First-principles data

According to r2SCAN+rVV10, ordered Hf1.5Zr1.5Pt2Ni (space group Pm) (superlattice period 1 + 1) has a formation enthalpy of -0.94 eV/atom.
At the SevenNet-0 (machine-learned potential) level, AlB2-type yttrium diboride (space group P6/mmm) shows a formation enthalpy of -0.60 eV/atom.
At the GGA-PBEsol level, Ni3Li (space group Pm-3m) shows a DOS near EF (about ±0.4 eV) of 1.346 states/eV per atom, a spin polarisation near the Fermi level of -30.02 % and a largest atomic spin magnetic moment of 0.431 μB.
According to LDA, MnCo3Ga4 (space group P4/mmm) has a volume per atom of 11.5 Å3/atom.
According to r²SCAN, Ti2WAl2Ga (space group C2/m) has a D_calc of 6.972 g/cc, an average nearest-neighbor distance ⟨dNN⟩ of 2.689 angstrom, an a-axis lattice constant of 8.776 angstrom, a unit-cell edge length b of 5.116 angstrom, a c-axis length of 5.181 angstrom and a lattice angle β of the conventional cell of 124.3 °.
At the SCAN level, CuCrTe2 (space group R-3m) shows a DOS near EF (about ±0.4 eV) of 0.146 states/eV per atom, a spin polarisation near the Fermi level of 91.82 % and a largest atomic spin magnetic moment of 3.276 μB.
At the GGA-PBEsol level, Sr2MnZnO2SeS (space group P3m1) (2 + 2 superlattice) shows a volume per atom of 19.8 Å3/atom.
According to GGA-PBEsol, MgSiO3 post-perovskite (space group Cmcm) has a calculated band gap Eg of 4.95 eV. Experiment gives MgSiO3 (enstatite, Pbca) a band gap of 8.8 eV (300 K, normal-incidence specular reflectance).
At the WC level, Ag2ScInS4 (space group I-4) (superlattice period 1 + 1) (remark: doubtful: it includes the strain energy of another functional's geometry) shows a formation enthalpy of -0.76 eV/atom.
At the BLYP+D3(BJ) level, CaZnP (space group C2/m) shows a volume per atom of 20.3 Å3/atom.
At the HSE06+D3 level, InHSe (space group P-1) shows a volume per atom of 25.2 Å3/atom.
According to OFR2, TaFeNi2 (space group P4/mmm) has a DOS near EF (about ±0.4 eV) of 0.619 states/eV per atom, a spin polarisation near the Fermi level of -63.39 % and a largest atomic spin magnetic moment of 1.026 μB.
At the LDA level, ordered AlSb0.5As0.5 (space group P-6m2) (superlattice period 1 + 1) (remark: doubtful: it includes the strain energy of another functional's geometry) shows a formation enthalpy of -0.12 eV/atom.
According to GGA-PBEsol, Hg5ZnS2Te4 (space group P3m1) has a formation enthalpy of -0.18 eV/atom.
According to GFN1-xTB (tight binding), NbSeS (space group P3m1) (superlattice period 4 + 4) has a volume per atom of 16.3 Å3/atom.
At the PET-OMat-S (machine-learned potential) level, ordered In0.5Ga1.5NAs (space group P-4m2) shows a formation enthalpy of -0.07 eV/atom.